Relaxed structures from a DFT study of randomly placed Zr atoms on Ta sites in Ta (Im-3m); 3.0 per 100 lattice sites

They can include metastable forms, forms that only their symmetry keeps from distorting, and reference structures, such as a clean host or a free molecule. Many lattices were held, and may come from another functional. Learned potentials proposed many of the starting structures, and made any amorphous part.

A periodic cell (194 Ta and 6 Zr atoms), relaxed in PBEsol with the lattice free:
200
Lattice="-3.2815 -6.5632 -13.1085 3.2671 -13.1287 6.5589 -14.7529 -1.6541 4.9187" pbc="T T T"
Ta -3.293 -6.564 -13.102
Ta -4.932 -8.206 -11.46
Ta -6.561 -9.855 -9.827
Ta -3.29 -9.847 -9.823
Ta -6.553 -6.567 -9.829
Ta -3.289 -6.567 -9.825
Ta -1.653 -14.77 -8.188
Ta -8.192 -11.501 -8.185
Ta -4.922 -11.489 -8.191
Ta -1.648 -11.487 -8.185
Ta -14.8 -8.186 -8.151
Ta -11.45 -8.174 -8.16
Ta -8.189 -8.207 -8.186
Ta -4.918 -8.205 -8.19
Ta -1.648 -8.206 -8.186
Ta -4.922 -4.923 -8.188
Ta -9.867 -13.178 -6.569
Ta -6.531 -13.169 -6.576
Ta -9.866 -9.823 -6.575
Ta -6.525 -9.82 -6.574
Ta -3.282 -6.564 -6.553
Ta -6.561 -16.416 -6.548
Ta -3.28 -16.413 -6.545
Ta -13.123 -13.146 -6.537
Ta -3.281 -13.13 -6.548
Ta -16.408 -9.854 -6.533
Ta -13.12 -9.848 -6.535
Ta -3.282 -9.849 -6.549
Ta -13.124 -6.573 -6.543
Ta -9.826 -6.562 -6.541
Ta -6.553 -6.565 -6.549
Ta -8.205 -18.052 -4.911
Ta -4.914 -18.05 -4.91
Ta -1.651 -18.052 -4.909
Ta -14.769 -14.785 -4.904
Ta -11.493 -14.788 -4.905
Ta -8.203 -14.785 -4.912
Ta -4.915 -14.78 -4.911
Ta -1.647 -14.77 -4.911
Ta -14.762 -11.495 -4.901
Ta -11.488 -11.498 -4.905
Zr -8.201 -11.495 -4.909
Ta -4.915 -11.493 -4.912
Ta -1.648 -11.487 -4.913
Ta -14.768 -8.214 -4.902
Ta -11.484 -8.209 -4.908
Ta -8.192 -8.207 -4.915
Ta -4.914 -8.203 -4.916
Ta -1.651 -8.21 -4.923
Ta -8.19 -4.927 -4.911
Ta -4.915 -4.923 -4.918
Ta -1.647 -4.921 -4.919
Ta -13.141 -16.422 -3.273
Ta -9.848 -16.422 -3.278
Ta -6.556 -16.417 -3.278
Ta -3.28 -16.411 -3.276
Ta -0.017 -16.409 -3.271
Ta -13.135 -13.136 -3.27
Ta -3.277 -13.132 -3.274
Ta -0.015 -13.12 -3.276
Ta -13.126 -9.857 -3.273
Ta -3.28 -9.85 -3.277
Ta -9.874 -9.826 -3.251
Ta -0.011 -9.847 -3.281
Ta -16.408 -6.58 -3.267
Ta -13.122 -6.575 -3.277
Ta -9.828 -6.576 -3.277
Ta -6.551 -6.563 -3.281
Ta -3.282 -6.562 -3.279
Ta -6.546 -3.291 -3.277
Ta -3.273 -3.282 -3.279
Ta -9.887 -19.663 -3.24
Ta -6.525 -19.664 -3.248
Ta -9.879 -13.17 -3.242
Ta -6.524 -13.166 -3.249
Ta -6.526 -9.821 -3.245
Ta -11.531 -18.086 -1.655
Ta -8.172 -18.085 -1.658
Ta -11.526 -14.757 -1.657
Ta -8.177 -14.759 -1.666
Ta -14.773 -18.065 -1.63
Ta -4.916 -18.05 -1.629
Ta -14.773 -14.78 -1.633
Ta -4.913 -14.782 -1.633
Ta -1.646 -14.775 -1.636
Ta -14.768 -11.501 -1.639
Ta -11.492 -11.497 -1.637
Ta -8.204 -11.494 -1.635
Ta -4.915 -11.493 -1.635
Ta -1.642 -11.489 -1.639
Ta -14.759 -8.218 -1.64
Ta -11.486 -8.217 -1.638
Ta -8.203 -8.208 -1.645
Ta -4.912 -8.202 -1.636
Ta -1.64 -8.205 -1.643
Ta -14.762 -4.931 -1.641
Ta -11.486 -4.936 -1.65
Ta -8.189 -4.932 -1.644
Ta -4.906 -4.929 -1.646
Ta -1.645 -4.923 -1.638
Ta -1.636 -1.637 -1.642
Ta -13.145 -19.702 0.019
Ta -13.137 -16.42 0.008
Zr -9.847 -16.419 0.013
Ta -6.561 -16.418 0.013
Ta -3.287 -16.417 0.01
Ta -0.014 -16.41 0.006
Ta -6.591 -13.163 -0.023
Ta -3.25 -13.161 -0.021
Ta -13.13 -13.133 0.004
Ta -9.85 -13.13 0.005
Ta -0.007 -13.125 0.002
Ta -13.124 -9.863 0
Ta -9.839 -9.859 -0.005
Ta -6.589 -9.819 -0.029
Ta -3.25 -9.82 -0.03
Ta -0.004 -9.848 0
Ta -13.129 -6.583 -0.011
Ta -9.835 -6.579 -0.011
Ta -6.546 -6.575 -0.005
Ta -3.28 -6.566 0.006
Ta -0.035 -6.593 0.032
Ta -9.861 -3.315 -0.044
Ta -6.514 -3.324 -0.029
Ta -3.273 -3.288 0.003
Ta -0.039 -3.249 0.035
Ta -11.486 -4.935 1.55
Ta -4.92 -14.78 1.647
Ta -1.643 -14.776 1.642
Ta 1.62 -14.762 1.635
Ta -11.487 -11.492 1.64
Ta -8.209 -11.49 1.64
Zr -4.917 -11.49 1.64
Ta -1.637 -11.491 1.64
Ta 1.628 -11.486 1.643
Ta -14.789 -8.248 1.61
Ta -11.452 -8.248 1.606
Ta -8.203 -8.213 1.638
Ta -4.92 -8.208 1.643
Ta -1.644 -8.209 1.646
Ta -8.165 -4.971 1.603
Ta -14.788 -4.903 1.603
Ta -4.912 -4.936 1.643
Ta -1.644 -4.926 1.646
Zr -8.173 -1.631 1.624
Ta -4.909 -1.646 1.642
Ta -11.524 -18.09 1.682
Ta -8.182 -18.085 1.685
Ta -11.523 -14.743 1.674
Ta -8.179 -14.749 1.679
Ta -13.135 -16.419 3.285
Ta -9.858 -16.414 3.282
Ta -6.563 -16.42 3.283
Ta -6.591 -13.156 3.311
Ta -3.251 -13.165 3.312
Ta -13.129 -13.13 3.283
Ta -9.852 -13.13 3.277
Ta -0.004 -13.133 3.283
Ta -13.121 -9.861 3.278
Ta -9.843 -9.854 3.278
Ta -6.59 -9.822 3.305
Ta -3.252 -9.821 3.312
Ta -0.004 -9.848 3.284
Zr -13.119 -6.572 3.277
Ta -9.837 -6.579 3.277
Ta -6.558 -6.579 3.281
Ta -3.278 -6.569 3.282
Ta -0.003 -6.563 3.282
Ta -13.129 -3.286 3.279
Zr -9.87 -3.32 3.299
Ta -6.519 -3.329 3.314
Ta -11.497 -14.772 4.914
Ta -8.221 -14.776 4.915
Ta -4.923 -14.778 4.918
Ta -1.634 -14.779 4.921
Ta -11.491 -11.494 4.92
Ta -8.216 -11.485 4.918
Ta -4.924 -11.492 4.922
Ta -1.633 -11.486 4.919
Ta 1.63 -11.488 4.921
Ta -8.211 -8.217 4.925
Ta -4.922 -8.215 4.92
Ta -1.63 -8.208 4.921
Ta -11.454 -8.246 4.951
Ta -8.172 -4.967 4.956
Ta -11.491 -4.937 5.009
Ta -9.863 -16.413 6.545
Ta -6.6 -13.098 6.529
Ta -3.246 -13.095 6.525
Ta -9.863 -13.126 6.551
Ta -0.002 -13.132 6.56
Ta -13.125 -9.86 6.563
Ta -9.849 -9.864 6.57
Ta -6.566 -9.858 6.561
Ta -13.126 -6.582 6.574
Ta -11.493 -14.778 8.193
Ta -8.249 -14.745 8.159
Ta -11.497 -11.501 8.201
Ta -8.219 -11.494 8.197
Ta -9.865 -13.143 9.835

A periodic cell (194 Ta and 6 Zr atoms), relaxed in PBEsol with the lattice free:
200
Lattice="-0.0156 -6.5485 -13.1105 -13.1035 -6.556 3.2658 -6.5768 13.1368 -6.5829" pbc="T T T"
Ta -8.26 4.913 -18.087
Ta -13.143 0.041 -16.414
Ta -9.864 0.04 -16.404
Ta -6.609 0.068 -16.423
Ta -13.144 3.309 -16.42
Ta -9.871 3.311 -16.408
Ta -6.585 3.303 -16.405
Zr -6.585 6.584 -16.417
Ta -18.026 -1.633 -14.812
Ta -14.775 -1.607 -14.777
Ta -11.495 -1.606 -14.769
Ta -8.224 -1.614 -14.768
Zr -4.937 -1.627 -14.76
Ta -18.02 1.709 -14.82
Ta -14.779 1.676 -14.783
Ta -11.506 1.676 -14.775
Ta -8.23 1.675 -14.766
Ta -4.938 1.668 -14.765
Ta -11.504 4.948 -14.779
Ta -8.256 4.919 -14.741
Ta -16.407 -3.253 -13.14
Ta -13.131 -3.256 -13.136
Ta -9.853 -3.266 -13.14
Ta -6.607 -3.303 -13.097
Ta -3.267 -3.296 -13.092
Ta -16.406 0.031 -13.14
Ta -13.143 0.038 -13.142
Ta -9.862 0.029 -13.139
Ta -3.263 0.046 -13.093
Ta -6.602 0.057 -13.101
Ta -16.412 3.315 -13.143
Ta -13.146 3.312 -13.142
Ta -9.868 3.307 -13.134
Ta -6.575 3.306 -13.13
Ta -9.863 6.59 -13.139
Ta -6.581 6.585 -13.134
Ta -14.757 -8.187 -11.491
Ta -11.487 -8.187 -11.488
Ta -8.206 -8.191 -11.481
Ta -4.93 -8.194 -11.474
Ta -14.761 -4.899 -11.5
Ta -11.517 -4.938 -11.527
Ta -8.183 -4.949 -11.515
Ta -4.932 -4.916 -11.477
Ta -1.681 -4.886 -11.5
Ta -18.01 -1.643 -11.475
Ta -14.769 -1.614 -11.502
Ta -11.531 -1.596 -11.536
Ta -8.188 -1.596 -11.527
Ta -4.926 -1.631 -11.483
Ta -1.653 -1.63 -11.475
Ta -18.02 1.703 -11.477
Ta -14.777 1.672 -11.504
Ta -11.505 1.667 -11.506
Ta -8.219 1.668 -11.491
Ta -4.927 1.662 -11.485
Ta -8.216 4.948 -11.499
Ta -4.932 4.94 -11.5
Ta -14.781 4.952 -11.508
Ta -11.505 4.956 -11.509
Ta -8.219 8.227 -11.503
Ta -13.119 -9.824 -9.85
Ta -13.125 -6.55 -9.856
Ta -16.393 -3.265 -9.861
Ta -13.133 -3.269 -9.862
Zr -9.849 -3.27 -9.85
Ta -16.403 0.027 -9.864
Ta -13.143 0.02 -9.868
Ta -9.885 -0.014 -9.892
Ta -6.53 -0.022 -9.884
Ta -16.404 3.316 -9.865
Ta -13.141 3.312 -9.87
Ta -9.889 3.338 -9.896
Ta -6.533 3.331 -9.881
Ta -13.144 6.597 -9.87
Ta -9.855 6.592 -9.863
Ta -6.569 6.591 -9.862
Ta -6.58 9.861 -9.86
Ta -9.839 -9.821 -9.85
Ta -9.847 -6.554 -9.848
Ta -6.564 -6.553 -9.841
Ta -3.295 -6.553 -9.835
Ta -6.565 -3.272 -9.844
Ta -3.291 -3.271 -9.836
Ta -3.289 0.015 -9.84
Ta -3.294 3.292 -9.842
Ta -11.525 1.629 -8.256
Ta -11.519 4.983 -8.258
Ta -8.179 4.979 -8.256
Ta -11.48 -8.186 -8.207
Ta -8.202 -8.186 -8.203
Ta -14.755 -4.906 -8.212
Ta -11.517 -4.946 -8.178
Ta -8.174 -4.941 -8.176
Ta -4.925 -4.914 -8.201
Ta -1.68 -4.88 -8.165
Ta -14.766 -1.626 -8.222
Ta -11.519 -1.608 -8.191
Ta -8.177 -1.605 -8.176
Ta -4.922 -1.636 -8.204
Ta -1.648 -1.632 -8.198
Zr -8.19 1.636 -8.234
Ta -18.044 1.67 -8.231
Ta -14.768 1.665 -8.23
Ta -4.923 1.651 -8.206
Ta -4.931 4.938 -8.215
Ta -18.053 4.955 -8.232
Ta -14.774 4.954 -8.231
Ta -11.492 8.228 -8.224
Ta -8.212 8.221 -8.226
Ta -4.939 8.222 -8.221
Ta -13.114 -9.819 -6.568
Ta -13.127 -6.552 -6.565
Ta -6.559 -6.552 -6.557
Ta -9.84 -6.548 -6.565
Ta -13.131 -3.278 -6.573
Ta -9.843 -3.277 -6.563
Ta -6.559 -3.277 -6.565
Ta -3.288 -3.269 -6.559
Ta -16.427 -0.009 -6.613
Ta -13.105 -0.017 -6.604
Ta -3.284 0.005 -6.567
Ta -16.434 3.338 -6.621
Ta -13.099 3.338 -6.615
Zr -9.868 3.323 -6.554
Ta -3.29 3.284 -6.566
Ta -16.407 6.589 -6.592
Ta -13.133 6.593 -6.589
Ta -9.848 6.589 -6.582
Ta -6.569 6.583 -6.578
Ta -9.855 9.854 -6.592
Ta -6.573 9.855 -6.587
Ta -9.88 -0.029 -6.534
Ta -6.526 -0.025 -6.535
Ta -6.534 3.328 -6.538
Ta -18.041 4.947 -4.956
Ta -14.765 4.954 -4.95
Ta -14.768 8.227 -4.953
Ta -11.475 -8.186 -4.928
Ta -14.759 -4.912 -4.934
Ta -11.481 -4.915 -4.93
Ta -8.201 -4.91 -4.924
Ta -4.919 -4.91 -4.922
Ta -14.763 -1.639 -4.939
Ta -11.486 -1.647 -4.925
Ta -8.201 -1.646 -4.923
Ta -4.913 -1.646 -4.922
Ta -1.641 -1.635 -4.916
Ta -11.516 1.623 -4.898
Ta -8.178 1.61 -4.897
Ta -4.919 1.638 -4.927
Ta -1.644 1.635 -4.923
Zr -14.763 1.661 -4.944
Ta -4.926 4.934 -4.922
Ta -11.518 4.983 -4.904
Ta -8.18 4.978 -4.896
Ta -11.49 8.225 -4.945
Ta -8.216 8.228 -4.943
Ta -4.932 8.219 -4.937
Ta -13.111 -9.825 -3.287
Ta -13.117 -6.547 -3.289
Ta -9.837 -6.549 -3.287
Ta -13.121 -3.278 -3.296
Ta -9.836 -3.282 -3.289
Ta -6.557 -3.275 -3.283
Ta -3.276 -3.275 -3.282
Ta -16.427 -0.014 -3.276
Ta -13.095 -0.029 -3.263
Ta -9.84 -0.004 -3.286
Ta -6.558 -0.008 -3.28
Ta -3.281 0 -3.284
Ta -3.249 3.246 -3.315
Ta -16.427 3.33 -3.285
Ta -13.091 3.329 -3.267
Ta -9.844 3.294 -3.289
Ta -6.594 3.254 -3.321
Ta -16.4 6.586 -3.316
Ta -11.474 -4.914 -1.651
Ta -14.752 -1.637 -1.661
Ta -11.468 -1.647 -1.653
Ta -8.201 -1.645 -1.651
Ta -11.476 1.645 -1.655
Ta -8.205 1.637 -1.653
Ta -14.751 1.66 -1.663
Ta -8.198 -4.91 -1.649
Ta -4.919 -1.642 -1.645
Ta -1.639 -1.643 -1.642
Ta -4.918 1.634 -1.648
Ta -1.638 1.636 -1.646
Ta -16.358 0.042 -0.055
Ta -13.108 -6.555 -0.009
Ta -13.11 -3.279 -0.015
Ta -9.835 -3.281 -0.012
Ta -6.557 -3.276 -0.006
Ta -13.116 -0.002 -0.024
Ta -9.836 -0.006 -0.021
Ta -6.552 -0.009 -0.019
Ta -3.28 -0.004 -0.008
Ta -11.468 -4.913 1.625
Ta -13.102 -6.557 3.257

A periodic cell (194 Ta and 6 Zr atoms), relaxed in PBEsol with the lattice free:
200
Lattice="-0.0025 -6.5695 13.111 0.0025 -13.1247 -6.5483 16.3944 -0.0012 -0.0037" pbc="T T T"
Ta 1.631 -11.481 -4.911
Ta 4.906 -11.468 -4.918
Ta 8.21 -11.465 -4.916
Ta 11.493 -11.469 -4.919
Ta 14.76 -11.483 -4.91
Ta 9.878 -13.078 -3.307
Ta 13.128 -13.121 -3.274
Ta 16.391 -13.127 -3.27
Ta 6.557 -13.034 -3.272
Ta 3.268 -9.851 -3.273
Ta 6.558 -9.845 -3.273
Ta 9.847 -9.844 -3.277
Ta 13.127 -9.846 -3.276
Ta 16.391 -9.848 -3.277
Zr 3.272 -6.569 -3.279
Ta 13.128 -6.571 -3.279
Ta 3.242 -13.091 -3.237
Ta 6.524 -6.61 -3.249
Ta 9.877 -6.611 -3.244
Ta 1.633 -14.764 -1.626
Ta 4.907 -14.763 -1.621
Ta 14.76 -14.766 -1.632
Zr 8.176 -14.746 -1.619
Ta 11.518 -14.732 -1.6
Ta 1.629 -11.48 -1.624
Ta 4.909 -11.478 -1.627
Ta 8.209 -11.471 -1.626
Ta 11.487 -11.481 -1.633
Ta 14.759 -11.486 -1.637
Ta 1.602 -8.238 -1.602
Ta 4.935 -8.244 -1.597
Ta 8.204 -8.218 -1.631
Ta 11.491 -8.218 -1.632
Ta 14.758 -8.208 -1.638
Ta 8.174 -4.969 -1.605
Ta 11.519 -4.958 -1.607
Ta 1.597 -4.897 -1.612
Ta 4.939 -4.896 -1.606
Ta 14.757 -4.922 -1.639
Ta 0.001 -16.404 0.008
Ta 3.269 -16.41 0.01
Ta 13.129 -16.407 0.008
Ta 0.001 -13.133 0.007
Ta 3.27 -13.129 0.011
Ta 6.521 -13.091 0.046
Ta 9.871 -13.095 0.044
Ta 13.13 -13.121 0.012
Ta 6.564 -9.852 0.019
Ta 9.842 -9.852 0.013
Ta 16.388 -9.854 0.011
Ta 3.274 -9.846 0.011
Ta 13.121 -9.848 0.003
Ta 3.267 -6.566 0.013
Ta 6.55 -6.587 0.009
Ta 9.845 -6.583 0.007
Ta 13.133 -6.577 0.005
Ta 16.389 -6.567 0.007
Ta 3.237 -3.309 -0.027
Ta 6.586 -3.308 -0.023
Ta 9.846 -3.283 -0.001
Ta 13.129 -3.281 0
Ta 16.387 -3.276 0.003
Ta 4.909 -14.768 1.649
Ta 8.199 -14.773 1.647
Ta 11.487 -14.771 1.645
Ta 14.76 -14.771 1.644
Ta 14.762 -11.491 1.642
Ta 1.632 -8.209 1.649
Ta 4.913 -8.212 1.649
Ta 8.204 -8.215 1.65
Ta 11.482 -8.213 1.648
Ta 14.757 -8.209 1.644
Ta 8.175 -4.971 1.609
Ta 11.522 -4.965 1.606
Ta 1.627 -4.924 1.648
Ta 4.9 -4.94 1.639
Ta 14.761 -4.925 1.643
Ta 1.631 -1.638 1.643
Zr 4.91 -1.637 1.647
Ta 8.172 -1.602 1.6
Ta 11.516 -1.606 1.604
Ta 14.762 -1.641 1.637
Ta 1.634 -14.769 1.65
Ta 1.636 -11.491 1.65
Ta 4.905 -11.484 1.656
Ta 8.2 -11.484 1.652
Ta 11.486 -11.481 1.653
Ta 0.004 -16.411 3.282
Ta 3.272 -16.407 3.277
Ta 6.552 -16.409 3.273
Ta 9.838 -16.411 3.276
Ta 13.126 -16.406 3.279
Ta 3.273 -13.131 3.279
Ta 6.558 -13.13 3.276
Ta 9.843 -13.129 3.279
Ta 13.12 -13.13 3.279
Ta 16.392 -13.131 3.277
Ta 3.269 -9.85 3.281
Ta 13.125 -9.855 3.279
Ta 0.002 -9.848 3.283
Ta 6.554 -9.844 3.283
Ta 9.841 -9.849 3.285
Ta 3.267 -6.571 3.284
Ta 6.553 -6.575 3.279
Ta 9.842 -6.577 3.275
Ta 13.125 -6.572 3.282
Ta 16.391 -6.569 3.277
Ta 6.548 -3.367 3.274
Ta -0.002 -3.28 3.284
Ta 3.238 -3.311 3.314
Zr 9.86 -3.301 3.253
Ta 13.129 -3.278 3.276
Ta 1.632 -18.049 4.911
Ta 4.91 -18.05 4.912
Ta 8.205 -18.039 4.906
Ta 11.481 -18.048 4.912
Ta 14.759 -18.049 4.916
Ta 1.633 -14.77 4.918
Ta 4.907 -14.774 4.909
Ta 8.2 -14.774 4.906
Ta 11.486 -14.78 4.905
Ta 14.76 -14.77 4.914
Ta 1.635 -11.49 4.917
Ta 4.91 -11.49 4.913
Ta 8.199 -11.488 4.91
Ta 11.485 -11.49 4.913
Ta 14.759 -11.492 4.912
Ta 1.634 -8.209 4.915
Ta 4.899 -8.21 4.91
Ta 8.196 -8.21 4.916
Ta 11.492 -8.205 4.909
Ta 14.764 -8.213 4.914
Ta 11.515 -4.954 4.944
Ta 1.627 -4.929 4.919
Ta 4.903 -4.934 4.922
Ta 14.759 -4.925 4.915
Ta 8.171 -4.967 4.952
Ta 3.239 -19.666 6.529
Ta 6.575 -19.642 6.53
Ta 6.565 -16.409 6.544
Ta 9.843 -16.405 6.548
Ta 6.524 -13.17 6.511
Ta 9.872 -13.167 6.515
Ta 3.271 -13.134 6.548
Ta 13.127 -13.139 6.545
Ta 13.126 -9.853 6.55
Ta 6.526 -9.816 6.519
Ta 9.875 -9.817 6.519
Ta 16.387 -9.849 6.548
Ta -0.001 -19.692 6.562
Ta 9.844 -19.676 6.557
Ta 13.135 -19.683 6.557
Ta 3.27 -16.413 6.555
Ta 13.119 -16.41 6.557
Ta 16.386 -16.417 6.55
Ta 16.389 -13.131 6.552
Ta 3.269 -9.847 6.555
Ta 0.002 -6.565 6.556
Ta 3.267 -6.569 6.558
Ta 6.535 -6.569 6.559
Ta 9.842 -6.568 6.555
Ta 13.134 -6.567 6.554
Ta 6.516 -3.317 6.588
Ta 9.873 -3.316 6.59
Ta 1.601 -14.804 8.163
Ta 4.938 -14.807 8.164
Ta 8.203 -14.781 8.191
Ta 11.487 -14.779 8.195
Ta 14.755 -14.777 8.194
Ta 1.602 -11.461 8.164
Ta 4.939 -11.465 8.162
Zr 8.18 -11.515 8.178
Ta 11.517 -11.529 8.163
Ta 14.756 -11.493 8.192
Ta 1.63 -8.208 8.196
Ta 4.905 -8.206 8.192
Ta 8.168 -8.172 8.165
Ta 11.515 -8.177 8.165
Ta 14.758 -8.206 8.192
Ta 1.632 -4.927 8.194
Ta 4.899 -4.93 8.2
Ta 8.194 -4.927 8.194
Ta 11.49 -4.928 8.197
Ta 14.762 -4.922 8.192
Ta 16.385 -13.133 9.83
Ta 13.126 -9.851 9.83
Ta 3.267 -9.844 9.831
Ta 16.387 -9.848 9.825
Ta 3.267 -6.565 9.827
Ta 6.552 -6.562 9.832
Ta 9.84 -6.563 9.832
Ta 13.123 -6.562 9.826
Ta 16.39 -6.567 9.828
Ta 6.519 -9.815 9.866
Zr 9.861 -9.83 9.855
Ta 1.625 -8.209 11.465
Ta 4.9 -8.202 11.469
Ta 8.172 -8.171 11.501
Ta 11.52 -8.169 11.502
Ta 14.758 -8.21 11.464
